DFT (PBE) gives LiMg2MnO4 (C2/c) a ρ$_{calc}$ of 3.87 g cm⁻³, an energy relative to competing phases of 73 meV per atom and an atomization energy per atom of 4.83 eV per atom. r2SCAN meta-GGA gives Ti$_2$ReCu$_2$ (I4/mmm) a ρ$_{calc}$ of 9.74 g cm⁻³, an atomization energy per atom of 5.27 eV per atom and a D(E$_F$) of 0.41 per eV per atom. r2SCAN+U predicts that MnFeF6 (P-421m) has a ρ$_{calc}$ of 3.66 g cm⁻³. r2SCAN meta-GGA gives LaIrSi (P2$_1$3) a ρ$_{calc}$ of 9.05 g cm⁻³, an energy relative to competing phases of -68 meV per atom, an atomization energy per atom of 6.34 eV per atom and a D(E$_F$) of 0.31 per eV per atom. r2SCAN+rVV10 predicts that KH$_3$PO$_4$F (P3) has a ρ$_{calc}$ of 2.38 g cm⁻³, an energy relative to competing phases of 37 meV per atom and an atomization energy per atom of 4.30 eV per atom. r2SCAN meta-GGA predicts that Na$_6$Si$_2$O$_7$ (C2) has a ρ$_{calc}$ of 2.67 g cm⁻³, an energy relative to competing phases of 62 meV per atom and an atomization energy per atom of 4.71 eV per atom. DFT (PBE) predicts that Rb$_4$HfS$_4$ (P$\bar{4}$2$_1$c) has a ρ$_{calc}$ of 3.34 g cm⁻³, an energy relative to competing phases of -29 meV per atom and an atomization energy per atom of 3.79 eV per atom. r2SCAN meta-GGA gives Tl$_2$Hg$_3$Te$_4$ (C2/c) a ρ$_{calc}$ of 8.24 g cm⁻³, an energy relative to competing phases of -5 meV per atom and an atomization energy per atom of 1.89 eV per atom. r2SCAN+rVV10 gives K$_2$AgVSe$_4$ (Fddd) (non-spin-polarized) a ρ$_{calc}$ of 4.10 g cm⁻³ and an atomization energy per atom of 3.58 eV per atom. r2SCAN meta-GGA predicts that NaAgPb2F6 (R3) has a ρ$_{calc}$ of 6.86 g cm⁻³, an energy relative to competing phases of 29 meV per atom and an atomization energy per atom of 3.81 eV per atom. r2SCAN meta-GGA gives TaCoB$_2$ (Pnma) (non-spin-polarized) a ρ$_{calc}$ of 11.56 g cm⁻³, an atomization energy per atom of 6.88 eV per atom and a D(E$_F$) of 0.33 per eV per atom. r2SCAN meta-GGA predicts that VIrSi (Pnma) has a ρ$_{calc}$ of 10.69 g cm⁻³, an energy relative to competing phases of -119 meV per atom, an atomization energy per atom of 6.29 eV per atom and a D(E$_F$) of 0.07 per eV per atom.